{"formula": "FeNiB2", "case": "slab cut parallel to the (010) plane, ~9 Å thick, indexed on the ordered crystal's axes, outermost Fe replaced by Pd", "xc": "DFT (PBE)", "theoretical energy band gap [eV]": 0.00}
{"formula": "TiPtSe3Te", "case": "2D sheet", "xc": "DFT (PBE)", "electronic density of states near the Fermi level (within about 0.4 eV) [states/eV per atom]": 0.232}
{"formula": "FeOCl", "sg": "Pmmn", "xc": "rVV10", "remark": "not the ground state", "net magnetization [μ_B/atom]": 1.32}
{"formula": "MoSSe", "sg": "P-3m1", "case": "sheet, 1 layer", "xc": "r2SCAN+D3(BJ)", "heat of formation [eV/atom]": -0.81}